{"compound": "VNb₂TaC₄", "space_group": "R3m, no. 160", "system": "+0.5% [0001] uniaxial strain", "method": "PBE", "volume [Å³/atom]": 11}
{"compound": "MnIr6Ni5", "space_group": "P4/mmm", "method": "PET-OMat-S (machine-learned potential)", "volume [Å³/atom]": 13}